First-principles data

Task: estimate the harmonic transition-state theory on RPBE//rev-vdW-DF2 result for the surface reaction WCl6(ads) + SiI3(ads) → WCl5(ads) + SiClI3(ads) on Si-terminated tetragonal WSi2(112) (remark: only an estimate, as no saddle converged; further bonds break past the saddle).
Answer: log10 of the forward rate constant in s⁻¹ (200 °C, per site at unit coverages) -6.1, log10 of the forward rate constant in s⁻¹ (300 °C, per site at unit coverages) -2.9 and log10 of the forward rate constant in s⁻¹ (400 °C, per site at unit coverages) -0.6

Q: What does a collision-limit estimate on r²SCAN-D4//PBE0-D3(BJ) with Lindemann falloff give for the gas-phase reaction CH3C(CH2)CCH → CH2CCCH + CH3 (remark: not checked against measurements)?
A: The log10 of an upper bound on the rate constant in s⁻¹ (300 °C, in 100 Pa of N2) is -11.0.

Task: estimate the ωB97M-V/SMD//B3LYP-D4 result for the aqueous cleavage of the Si-O bond of Si(OH)-O at a corner of the cage Si4O6, whose other corners bear H (a cluster model of SiO2) by water (pure water, 3 explicit water molecules added, via the associative pathway) (remark: this method missed its lab check; in ωB97M-V/SMD it lies below a neighboring minimum, so is no barrier from that side).
Answer: Gibbs energy of the second transition state relative to the separated reactants (H transfer, 25 °C) 41.2 kJ/mol

Task: estimate the LC-ωPBE-D3(BJ)/SMD//B3LYP-D4 result for the breaking of the Ge-H bond by aqueous HF2⁻ in germanium modeled as the cluster GeH(GeH3)2-H (direct reaction in 1 M etchant without forming an adduct, 2 extra explicit solvent waters) (remark: this method missed its lab check; ωB97M-V's barriers for Ge and SiGe are far above those from measured etch rates).
Answer: Gibbs energy barrier at 25 °C (largest rise from the reactants or any minimum reached first) 138.4 kJ/mol and log10 of the Eyring rate per bond in s⁻¹ (25 °C, 1 mol/L of etchant) -11.5

Task: estimate the r²SCAN+rVV10 result for the band of the Hf-Cl stretch of Cl bonded to Hf (one mode per cell) at the reacting site after the step O-HfCl3* + H2O → O-HfCl2(OH)* + HCl (earlier: HfCl4 binds at O-H and loses Cl as HCl) on low-cristobalite SiO2(101) (single-silanol coverage: 4.9 nm⁻²) (simulation cell of 1.6 nm²) (remark: such values missed their lab check in r2SCAN+rVV10; the product may have lower forms; less sure, as it couples to atoms that were held).
Answer: harmonic wavenumber 374 cm-1 and harmonic wavenumber with D in place of H 374 cm-1

Task: estimate the scalar-relativistic r²SCAN result for a pair of neutral Mo and W atoms in vacuum (lowest-energy electronic solution found).
Answer: energy of the next electron configuration found above the lowest (0.9 Å apart) 0.41 eV, energy of the next electron configuration found above the lowest (1 Å apart) 0.52 eV, energy of the next electron configuration found above the lowest (1.1 Å apart) 0.52 eV, energy of the next electron configuration found above the lowest (1.2 Å apart) 0.52 eV, energy of the next electron configuration found above the lowest (1.3 Å apart) 0.55 eV and energy of the next electron configuration found above the lowest (1.4 Å apart) 0.64 eV

Task: estimate the r²SCAN+rVV10 result for an I atom (bonded to 3 Ir of the surface) of reacted HfI4 (split into HfI3 (on Ir and O) and I (on Ir)) on Ir(111), with a quarter layer of O in fcc hollows (2×2) (coverage 0.98 per nm²) (remark: other products may be lower).
Answer: shortest bond length I-Ir (to the surface) 2.70 Å, longest bond length I-Ir (to the surface) 2.73 Å and height above the adsorbate-free surface's top heavy atom 1.0 Å

Q: What does HSE06 give for Zn on Ga's site next to interstitial H in InGaZnO4 in P2/m (Ga and Zn ordered in rows, charge +1, spin 1/2, about C1 symmetry, nucleus: Zn with 5 O at 1.93 to 2.17 Å, part of the defect, 2.06 Å from the atom with the most spin) (remark: the isotropic part lacks core polarization)?
A: The isotropic ⁶⁷Zn hyperfine coupling a is -13.2 MHz and the axial ⁶⁷Zn hyperfine coupling b (A∥ = a + 2b) is -0.67 MHz.

Task: estimate the HSE06 on r²SCAN geometries result for an O atom (neighbours Ga at 1.83 Å (which has 4 O), In at 2.12 Å (4 O), In at 2.18 Å (6 O); 4.22 Å from the defect) at an O vacancy holding one H (charge 0; as H on metal; the missing O was bonded to 1 In, 1 Ga and 1 Zn; nearest metals Zn at 1.9 Å, Ga at 1.9 Å, In at 2.2 Å, Ga at 3.3 Å and Ga at 3.8 Å) in amorphous 3:2:1 indium-gallium-zinc oxide (remark: a learned potential made the glass; this form is never the stable one in HSE06).
Answer: net s spin on the atom (in its PAW sphere) 0.010 electrons and net p spin on the atom (in its PAW sphere) 0.074 electrons

Q: What does ωB97M-V//ωB97X-D3(BJ) give for the gas-phase dissociative ionization e⁻ + InMe2(OSiH3) → InMe2 + SiH3O⁺ (rearranged) + 2 e⁻ (remark: not checked against measurements)?
A: The thermochemical threshold energy at 0 K is 10.42 eV.

Q: What does r²SCAN give for SiC in P63mc (4H, compression ∥ [10-10], uniaxial stress condition)?
A: The volume change (at 19% compressive strain) is -11.3 % and the volume change (at 20% compressive strain) is -11.6 %.

Q: What does transition-state theory on rev-vdW-DF2//r²SCAN+rVV10 give for the reaction [C2H3O2]* + Ru(dmbd)(CO)3 → [C2H3O2]Ru(dmbd)(CO)2* + CO (Ru(dmbd)(CO)3 = tricarbonyl(2,3-dimethylbutadiene)ruthenium) at a full inhibitor layer of acetic acid (bound by AcOH + NH2* → C2H3O2* + NH3; 4.3 per nm²), less one molecule per cell, on amorphous Si3N4, surface groups: 4.3 NH2/nm² + 4.3 NH/nm² (10 Pa gas pressure, 1.16 nm² cell) (remark: not checked against measurements; an unconfirmed saddle; its edge-sharing tetrahedra may be unusually reactive; one patch of a glass that a learned potential made; the slab has a lower form; with estimated vibrations)?
A: The log10 of the rate constant of the reaction from the adsorbed state in s⁻¹ (250 °C) is -6.0.

Task: estimate the rev-vdW-DF2 result for the sublimation Al2(C3H7S)6(s) → Al2(C3H7S)6(g) (C3H7S has SMILES CC(C)[S-]) (molecular crystal, space group P-1, 1 formula unit per primitive cell, an ordered model of a disordered crystal) (remark: this method missed its lab check on differences between like compounds; this functional's sublimation energies depend on the pseudopotentials).
Answer: static sublimation energy (no vibrations) 168.2 kJ/mol, sublimation enthalpy at 298 K (estimated as the static energy minus 2RT) 163.3 kJ/mol, energy to separate the crystal into unrelaxed molecules 179.6 kJ/mol and energy change of a free molecule on relaxing from its shape in the crystal -11.4 kJ/mol

Q: What does optB88-vdW//rev-vdW-DF2 give for the reaction SiBrI3* → SiI3* + Br* on Si-terminated TiSi(210) (axes b < c < a) (remark: the same calculation in rev-vdW-DF2 missed its lab check; it probably has a faster way to split; no saddle was found on the path)?
A: The energy of the proposed path's top relative to the gas-phase reactant is -2.30 eV.

Q: What does r²SCAN+rVV10 give for SF4 on a (2×2)-O overlayer at hcp hollows on Ru(0001), θ_O = 1/4 ML (associative (non-dissociative) adsorption at 0.99 nm⁻²) (remark: at best metastable, as a reacted form is lower in r2SCAN+rVV10; a bond of the surface opens)?
A: The shortest bond from adsorbate S to surface Ru is 2.35 Å, the shortest bond from adsorbate F to surface Ru is 2.19 Å and the largest change in S-F bond length on adsorption is 0.180 Å.

Task: estimate the HSE06 result for the H_{i}-H_{i} complex in MgO (lowest-energy configuration for each charge state) (remark: not checked against measurements).
Answer: change in formation energy at a hydrostatic volume change of -1.5% (charge 0) 208 meV, change in formation energy at a hydrostatic volume change of +1.5% (charge 0) -207 meV, change in formation energy at +2% biaxial strain in the (001) plane in the most favourable orientation (charge 0) -422 meV, change in formation energy at -1% strain under uniaxial stress along [110] in the most favourable orientation (charge 0) 62 meV and change in formation energy at +1% strain under uniaxial stress along [110] in the most favourable orientation (charge 0) -122 meV

Task: estimate the DD-r²SCAN result for Ir_{Al} in alpha-Al2O3 in R-3c (total spin moment of 2 μB in the -2 charge state and 1 μB in the -3 charge state) (remark: one charge is never the lowest (negative U); the spin is unsure; one vibration describes it poorly; such values missed their lab check).
Answer: Huang Rhys factor (charge -2, from the geometry of charge -3) 100, effective phonon energy (charge -2, along the -2/-3 configuration coordinate) 23 meV, effective phonon energy (charge -3, along the -2/-3 configuration coordinate) 33 meV and emission width at 0 K (hole capture at charge -3) 0.58 eV

Q: What does r²SCAN + Landauer transport give for oxygen at the Σ11 [1-10](332) symmetrical tilt grain boundary in body-centered cubic molybdenum (at interstitial sites, 4.3 atoms nm⁻² of solute) (remark: this method missed its lab check on pure metals' clean boundaries; may not be converged)?
A: The specific resistance added to the clean boundary's is 0.401 fΩ m², the specific resistance is 1.32 fΩ m², the mean electron reflection probability is 61.3 % and the Landauer conductance per area is 0.4659 ×10¹⁵ S/m².

Task: estimate the HSE06 on r²SCAN geometries result for Li dissolved interstitially in a-Si:H with 10% H (midgap Fermi level) (remark: not checked against measurements; a learned potential made the glass).
Answer: most stable charge state 1 e

Q: What does ωB97M-V/C-PCM//B3LYP-D4 give for the aqueous cleavage of the Si-O bond of Si(OH)3-OB(OH)3⁻ (a cluster model of borosilicate glass) by water (helped by H3PO4) (3 added explicit waters, c(etchant) = 1 mol/L, along the associative path) (remark: this method missed its lab check)?
A: The Gibbs energy of the product complex relative to the separated reactants (25 °C) is -21.0 kJ/mol.

Task: estimate the r²SCAN-D4/SMD//B3LYP-D4 with 12 explicit outer waters result for the aqueous equilibrium [In(C6H5O2)(H2O)5]²⁺ ⇌ [In(C6H4O2)(H2O)4]⁺ + H2O + H⁺ (ligand, in any protonation state: catecholate) (remark: the same calculation in ωB97M-V/SMD missed its lab check; the method's mean absolute error on like measurements is 2.6 log units).
Answer: pKa at 25 °C -1.3

Task: estimate the PBEsol + Landauer transport result for the fcc Cu(111) / melt-quenched Ti2ON (≈ 10 Å) / fcc Cu(111) trilayer (lowest-E of 3 small samples, bottom → top, close-packed rows ∥, leads aligned) (remark: the same calculation in r2SCAN missed its lab check on sharp joins of pure metals; a learned potential made the glass; its magnetic state is unsure).
Answer: specific resistance 3.40 fΩ m², mean electron reflection probability 79.1 % and Landauer conductance per area 0.2329 ×10¹⁵ S/m²

Task: estimate the rev-vdW-DF2 result for Ta(CH3NCH2)(N(CH3)2)4 adsorbed on Al-terminated Al3Ta(110).
Answer: shortest bond from adsorbate N to surface Al 2.02 Å, Ta-C bond length within the adsorbate 2.13 Å, longest Ta-N bond length within the adsorbate 2.40 Å and longest C-N bond length within the adsorbate 1.48 Å

Q: What does r²SCAN+rVV10//rev-vdW-DF2 give for the reaction TiCpCl* → TiCl* + (Cp)* on Al-terminated Al3Ti(110) (remark: the same calculation in rev-vdW-DF2 missed its lab check; only an estimate, as no saddle converged)?
A: The activation barrier from the adsorbed reactant is 1.54 eV.

Task: estimate the ωB97M-V//PBE0-D3(BJ) result for the gas-phase reaction Mg(EtCp)2 + HF → Mg(EtCp)F + EtCpH (remark: not checked against measurements; the saddle lies below the separated products; the reactants first form a complex; the barrier from the reactants' complex may be much higher).
Answer: activation enthalpy at 298 K (one step, from separated reactants) -30.1 kJ/mol, Gibbs energy of activation at 298 K and 1 bar (one step, from separated reactants) 11 kJ/mol, Gibbs energy of activation at 500 K and 1 bar (one step, from separated reactants) 40 kJ/mol and Gibbs energy of activation at 700 K and 1 bar (one step, from separated reactants) 69 kJ/mol

Q: What does r²SCAN give for fcc Al(100) capped with a thin melt-quenched SiO2 layer (layer loading 40 atoms per square nanometre, mean of 2 model structures, 128 Å² cell in plane) (remark: not checked against measurements; a learned potential made the layer)?
A: The fraction of reflected electrons that keep their in-plane wavevector is 0.27 and the fraction of electrons reflected into another band is 0.11.

Q: What does LDA on r²SCAN geometries give for the coherent twin boundary through the anions on (111) in PbTe in Fm-3m (remark: not checked against measurements)?
A: The fault energy is 77.7 mJ/m².

Task: estimate the rev-vdW-DF2 result for the reaction CH2CCHC* + O* → CHCCHC* + OH* on Rh(111).
Answer: C-H distance in the transition state (breaking bond) 1.39 Å, H-O distance in the transition state (forming bond) 1.29 Å, magnitude of the transition state's imaginary frequency (rigid slab) 1657 cm-1, net Bader charge on the adsorbate in the transition state -1.08 e and zero-point correction to the forward barrier -0.17 eV

Task: estimate the scalar-relativistic Hartree-Fock result for an isolated pair of neutral C and Te atoms (lowest electronic state found, head-on collision, by centre-of-mass energy) (remark: not checked against measurements).
Answer: distance of closest approach (at 1000 eV) 0.4348 Å and distance of closest approach (at 3000 eV) 0.2749 Å

Task: estimate the r²SCAN+rVV10 result for wurtzite AlN with Sc on 25% of the cation sites ((0001) film at +1% biaxial strain, one quasi-random Al36Sc12N48 cell) (remark: not checked against measurements).
Answer: static permittivity perpendicular to c (at fixed strain) 9.18 and static permittivity along c (at fixed strain) 12.62

Task: estimate the r²SCAN+rVV10//rev-vdW-DF2 result for the (011) surface of Rh2Si in Pnma (outer planes as cut: Rh2/Rh2/Rh2/Si2 at depths of 0.0/0.4/1.3/1.4 Å, axes: 5.5 × 3.9 × 7.4 Å) (remark: not checked against measurements).
Answer: work function 4.72 eV

Q: What does detailed balance with unit sticking on r²SCAN+rVV10//rev-vdW-DF2 give for HF adsorbed on Si-terminated CoSi2(111) (remark: the same calculation in rev-vdW-DF2 missed its lab check on binding energies)?
A: The log10 of the desorption rate constant in s⁻¹ (200 °C) is 11.7, the log10 of the desorption rate constant in s⁻¹ (300 °C) is 12.0 and the log10 of the desorption rate constant in s⁻¹ (400 °C) is 12.2.